DFT results

Task: estimate the r²SCAN result for the (110) TlRbS surface [C2/m, No. 12] (film thickness 12.6 Å).
Answer: electron affinity (EA) 2.12 eV

Q: What does PBEsol give for the (110) surface of Mg3Sc4Al [P4/mmm] (7.4 Å film)?
A: The vacuum work function is 3.86 eV.

Task: estimate the HSE06 result for the (001) Ir₂Si surface [Pnma, No. 62] (film thickness 11.5 Å).
Answer: DOS near EF (about ±0.2 eV) 0.417 states/eV per atom

Q: What does PBEsol give for the (11-20) Sc₄MgC₂S surface [P-6m2, No. 187] (film thickness 6.7 Å)?
A: The DOS near EF (about ±0.2 eV) is 0.467 states/eV per atom.

Task: estimate the PBEsol result for ordered ZrTe₀.₅Se₀.₅ [Pmc2₁, No. 26].
Answer: mean nearest-neighbour (NN) distance of selenium for a coordination number of 6 2.848 Å

Task: estimate the r²SCAN result for the (11-20) MnKSbI₆ surface [P312, No. 149] (film thickness 7.6 Å).
Answer: magnetization M 0.56 μ_B/atom

Q: What does PBEsol give for Cr2CuN [Pmmn]?
A: The bulk modulus B0 is 228 GPa.

Task: estimate the PET-OMat-S (machine-learned potential) result for a phosphorus dopant on a tellurium site (PTe) in NaCl-type gallium monotelluride (sublattice concentration 1/16).
Answer: ΔE_sub 0.51 eV

Q: What does r²SCAN give for a neutral germanium vacancy (VGe) in SnYb₂Ge₂ [P4/mbm, No. 127] (30-atom supercell, referenced to the pure elements)?
A: The defect formation enthalpy ΔHf is 1.00 eV.

Task: estimate the LDA result for the (010) HgSn₅Se₆ surface [C2/m, No. 12] (film thickness 6.3 Å) (remark: doubtful: it includes the strain energy of another functional's geometry).
Answer: surface energy 0.68 J/m^2

Q: What does PBEsol give for a niobium dopant on a titanium site (NbTi) in In₃Ir₂Ti₃ [P-62m, No. 189] (sublattice concentration 1/9)?
A: The ΔE_sub is 0.81 eV.

Q: What does HSE06 give for the (110) Al₃NiRh₂ surface [P4/mmm, No. 123] (film thickness 8.4 Å)?
A: The vacuum work function is 4.81 eV.